Calculated properties

formula  symmetry  case  method  remark  top optical phonon [cm-1]
In2Te5  I4/m  -  DFT (PBEsol)  without LO-TO splitting  187
Zn4HgSeTe4  Cm  under biaxial strain of +1.5% in the (001) plane  Stillinger-Weber (force field)  without LO-TO splitting  298